DFT results

Formula; Space group; Case; Functional; Remark; Surface energy per unit area [J/m²]
Na4Fe5O10 (12-1) surface; P-1, no. 2; -; r²SCAN+U+rVV10; -; 0.8
Co5Pt4 (105) surface; I4/mmm, no. 139; -; r2SCAN; -; 2.1
Zr5CN4 (201) surface; C2/m, no. 12; -; r2SCAN; -; 2.0
Ca4Fe14O25 (0001) surface; R32, no. 155; -; r²SCAN+U; may be polar; 1.3
LiZnAlAs2 (100) surface; P-4m2, no. 115; -; r2SCAN; -; 0.7
AuZn3 (110) surface; Pm-3n, no. 223; -; r2SCAN; -; 1.0
ThW6S8; R-3; (01-12) surface; r2SCAN; -; 0.9
Na2O2; Cmce; (111) surface; PBEsol; -; 0.4
GdIn7Se19S (100) surface; P2_1, no. 4; -; r2SCAN; -; 0.1
TaNbW2 (110) surface; Fm-3m, no. 225; -; r2SCAN; -; 3.0
CuPd(HCO3)(NO3)3 (100) surface; P2_1, no. 4; -; r²SCAN+U+rVV10; -; 0.1
Cu2Hg2CdBe3Al2Te10; C2; (051) surface; r²SCAN+rVV10; -; 0.5
Li2AgSbS4 (001) surface; I-42m, no. 121; -; r2SCAN; -; 0.4
Ti3Fe5Ge2; R-3m; (11-26) surface, no spin; r2SCAN; may be polar; 3.1
Li2Mg11Cd4Ge2Te18 (301) surface; C222, no. 21; -; r2SCAN; -; 0.3
Zn4PSeSBr (110) surface; I-4, no. 82; -; r2SCAN; -; 0.7
SrZn2F6 (11-20) surface; P-31m, no. 162; -; r2SCAN; -; 0.6
CdBe3Se4 (230) surface; Pmn2_1, no. 31; -; r²SCAN+rVV10; -; 0.5
YAg8Al4 (112) surface; I4/mmm, no. 139; -; r2SCAN; -; 1.2
Sn2GeO6 (30-32) surface; P321, no. 150; -; r²SCAN+rVV10; -; 1.8
SiBCP (010) surface; Pmm2, no. 25; -; r²SCAN+rVV10; -; 1.9
Ca3Pd15Ag2 (100) surface; Cmmm, no. 65; -; r2SCAN; -; 1.3
Ba2NiGe2; Cmmm; (100) surface, no spin; r2SCAN; -; 0.7
KCuSe2 (111) surface; P4/mbm, no. 127; -; r2SCAN; -; 0.3
CoNb2O3 (110) surface; P4/mmm, no. 123; -; PBEsol; -; 1.3
LiSr3CdAsS3; R3m; (10-17) surface; r2SCAN; -; 0.5
Cs4Ag2VAsTe8 (011) surface; P-1, no. 2; -; r²SCAN+rVV10; -; 0.2
Si(CN2)2; P-4n2; (100) surface; r2SCAN; -; 1.1
NiRh3Al5O; I-4m2; (118) surface, no spin; r2SCAN; perhaps lowered by a distortion; 2.2
Fe9Co2Cu; P4/mmm; (001) surface; r2SCAN; -; 1.9
K15CuSi16O16N16 (010) surface; P1, no. 1; -; r2SCAN; -; 0.2
Rh11PdIn20Ga4Te4 (011) surface; Amm2, no. 38; -; r2SCAN; -; 0.9